First-principles data

Task: estimate the SOGGA result for Al substituting for Fe in Fe2CoPt3Ni2 in Pmmm (1 in 8).
Answer: density of states within about 0.4 eV of the Fermi energy 0.801 states/eV per atom, degree of spin polarisation around EF -37.08 %, total spin moment per cell 37.64 μ_B and largest local spin magnetic moment μ_spin 3.022 μ_B

Task: estimate the PBEsol result for the point defect Pb_In in monoclinic ordered Mg2.5Zn0.5In in C2/m (substitution level 1/8).
Answer: density of states within about 0.4 eV of the Fermi energy 0.380 states/eV per atom

Task: estimate the HSE06 result for a neutral vanadium antisite on the titanium site (site 2 of 4) in triclinic ZrTi4VN6 in P1 (cell size N_atoms = 36).
Answer: density of states within about 0.4 eV of the Fermi energy 0.274 states/eV per atom

Q: What does HSE06 give for Ru substituting for Nb in NbIr3 in Pm-3m (1 in 8)?
A: The density of states within about 0.4 eV of the Fermi energy is 0.411 states/eV per atom.

Q: What does HSE06 give for Pd substituting for Ag in Mg3La4Ag in P4/mmm (1 in 4)?
A: The density of states within about 0.4 eV of the Fermi energy is 0.785 states/eV per atom.

Task: estimate the PBEsol result for the point defect Hf_Zr in tetragonal ZrGaAl2 in P4/mmm (substitution level 1/8).
Answer: density of states within about 0.4 eV of the Fermi energy 0.438 states/eV per atom

Task: estimate the SOGGA result for the point defect V_Mg^0 (next to 1 Hf, 5 Mg and 8 Ni) in tetragonal Mg3HfNi4 in P4/mmm (cell size N_atoms = 32).
Answer: density of states within about 0.4 eV of the Fermi energy 0.618 states/eV per atom

Q: What does PBEsol give for ZrTi3Co4Ge4 in Cm?
A: The density of states within about 0.4 eV of the Fermi energy is 0.843 states/eV per atom and the ΔH_mix relative to TiCoGe (P63mc) and ZrCoGe (P63mc) is 9.806 meV atom⁻¹.

Task: estimate the PBEsol result for the point defect Hf_Y in tetragonal Y2ScTe2 in P4/mbm (substitution level 1/12).
Answer: density of states within about 0.4 eV of the Fermi energy 0.909 states/eV per atom

Q: What does PBEsol give for the point defect Cd_Mn in monoclinic V3CrMn in C2/c (substitution level 1/6)?
A: The density of states within about 0.4 eV of the Fermi energy is 0.760 states/eV per atom.

Q: What does PBEsol give for the point defect V_Co^0 (next to 6 Co and 6 Ni) in tetragonal Co5Ni4 in I4/mmm (cell size N_atoms = 27)?
A: The density of states within about 0.4 eV of the Fermi energy is 1.141 states/eV per atom, the degree of spin polarisation around EF is -61.05 %, the total spin moment per cell is 30.44 μ_B and the largest local spin magnetic moment μ_spin is 1.772 μ_B.

Task: estimate the LDA result for rhombohedral La5As4Bi in R-3m.
Answer: density of states within about 0.4 eV of the Fermi energy 0.223 states/eV per atom

Q: What does rev-vdW-DF2 give for orthorhombic Nb5SnGe2 in Fmmm?
A: The density of states within about 0.4 eV of the Fermi energy is 0.466 states/eV per atom.

Q: What does HSE06 give for tetragonal ScRhIn5 in P4/mmm?
A: The density of states within about 0.4 eV of the Fermi energy is 0.280 states/eV per atom.

Task: estimate the r2SCAN-L result for tetragonal SrLaRh2N2 in P-4m2.
Answer: density of states within about 0.4 eV of the Fermi energy 0.389 states/eV per atom

Q: What does HSE12s give for rhombohedral BaPb3 in R-3m?
A: The density of states within about 0.4 eV of the Fermi energy is 0.440 states/eV per atom.